## WAu₃ in Pmmn
r2SCAN results
N(E) within ~0.4 eV of E_F: 0.951 states/eV per atom
VRH shear modulus G: 48.99 GPa
E_Hill: 135.8 GPa
Poisson's ratio ν_H in the Hill approximation: 0.386
v_L (polycrystal): 3.726 km s⁻¹
speed of sound (shear waves, polycrystal): 1.604 km s⁻¹

## Ni₅In in Cmmm, ferromagnetically ordered
WC results
N(E) within ~0.4 eV of E_F: 1.389 states/eV per atom
spin polarisation in the vicinity of the Fermi level: -28.31 %
maximum local spin moment: 0.317 μ_B

## ordered Sn₀.₅₆₂₅Si₀.₄₃₇₅ in P3m1, biaxial ε_∥ = +0.75%, (0001) plane
PBEsol results
N(E) within ~0.4 eV of E_F: 0.177 states/eV per atom
strain energy per atom: 1.128 meV atom⁻¹
average in-plane normal stress (+ tensile, − compressive): 0.808 GPa

## Pd2AuMg in P42/mmc, +1.5% uniaxial strain along [110]
rev-vdW-DF2 results
N(E) within ~0.4 eV of E_F: 0.313 states/eV per atom

## V₂Ni₁₂Si₇ in P3̄, with the lattice vectors of Hf₂Ni₁₂Si₇
r2SCAN results
N(E) within ~0.4 eV of E_F: 0.510 states/eV per atom
spin polarisation in the vicinity of the Fermi level: -8.31 %
maximum local spin moment: 2.284 μ_B

## PdNi6Co2In3 in P3m1
PBEsol results
N(E) within ~0.4 eV of E_F: 1.241 states/eV per atom
spin polarisation in the vicinity of the Fermi level: -32.15 %
maximum local spin moment: 1.294 μ_B

## ZrTiSi in Pnma
PBEsol results
N(E) within ~0.4 eV of E_F: 0.991 states/eV per atom

## MnSn₆ in Cmcm
PBEsol results
N(E) within ~0.4 eV of E_F: 0.622 states/eV per atom
spin polarisation in the vicinity of the Fermi level: -14.75 %
maximum local spin moment: 3.076 μ_B

## V₄CoNi₃Si₄ in Pmm2, at 2 GPa
HISS results
N(E) within ~0.4 eV of E_F: 0.264 states/eV per atom

## Mo₆Ru₇ in R3̄m
r2SCAN results
N(E) within ~0.4 eV of E_F: 1.027 states/eV per atom

## Hf2RuAl3 in P63/mmc
HSE06 results
N(E) within ~0.4 eV of E_F: 0.540 states/eV per atom

## PtTe₂O₆F₂ in P3̄
r2SCAN+rVV10 results
N(E) within ~0.4 eV of E_F: 0.416 states/eV per atom

## ordered Sn₀.₁₂₅Ge₀.₅₆₂₅Si₀.₃₁₂₅ in R3m
PBEsol results
N(E) within ~0.4 eV of E_F: 0.097 states/eV per atom

## Hf₆NO in P3̄
PBEsol results
N(E) within ~0.4 eV of E_F: 0.548 states/eV per atom

## TaZrC₂ in C2/m
LDA results
N(E) within ~0.4 eV of E_F: 0.277 states/eV per atom

## ordered VS₀.₈Se₁.₂ in P3m1, with the lattice vectors of Sn₅S₄Se₆
r2SCAN+D3(BJ) results
N(E) within ~0.4 eV of E_F: 0.828 states/eV per atom
spin polarisation in the vicinity of the Fermi level: 78.65 %
maximum local spin moment: 1.578 μ_B